Simulation summary

When tetragonal intermetallic VPdGa2 (space group P4/mmm) is calculated with PET-OMat-S (machine-learned potential), the E_f is -0.35 eV per atom. We ran vdW-DF-cx on monoclinic Ba2ScTaO6 (barium scandium tantalum oxide) (space group C2/m) (remark: doubtful: it includes the strain energy of another functional's geometry) and found that its E_f is -3.63 eV per atom. We ran OFR2 on rhombohedral intermetallic Ca2Pd3Sn2 (space group R3m) and found that its E_f is -0.68 eV per atom. We ran DFT (LDA) on Rb2ZrCl4Br2 (space group I4/m) and found that its E_f is -2.09 eV per atom. We ran DFT-HSE06 on trigonal Ni2HfAs2 (nickel hafnium arsenide) (space group P-3m1) (remark: doubtful: it includes the strain energy of another functional's geometry) and found that its E_f is -0.69 eV per atom. We ran DFT-HSE06 on tetragonal intermetallic HfZr2Al (space group P4/mmm) and found that its E_f is -0.26 eV per atom. When monoclinic Ba2Ag5BiSe2S4 (space group C2/m) is calculated with DFT-r2SCAN, the E_f is -0.88 eV per atom. We ran PBEsol+D3(BJ) on SrBaNI (space group P-6m2) and found that its E_f is -1.64 eV per atom. We ran PET-OMat-S (machine-learned potential) on Co8RhPt (space group P4/m) and found that its E_f is 0.00 eV per atom. We ran DFT-PBEsol on orthorhombic intermetallic La3CuNi (space group Cmcm) and found that its E_f is -0.10 eV per atom. When hexagonal intermetallic YCu2Al3 (space group P6/mmm) is calculated with DFT-HSE06, the E_f is -0.48 eV per atom. We ran rev-vdW-DF2 on monoclinic ordered Cs0.5Rb0.5BiS2 (space group C2) and found that its E_f is -0.84 eV per atom. We ran DFT-PBEsol on cubic Cs2NaAsBr6 (space group Fm-3m) and found that its E_f is -1.39 eV per atom. We ran SevenNet-l3i5 (machine-learned potential) on Y3Ag2Al (space group P4/mmm) and found that its E_f is -0.39 eV per atom. We ran DFT-r2SCAN on orthorhombic intermetallic HfAl2 (space group Cmmm) and found that its E_f is -0.47 eV per atom. When trigonal Bi4Sb2S3 (space group P-3m1) is calculated with PET-MAD-S 1.6+D3(BJ) (machine-learned potential), the E_f is -0.17 eV per atom.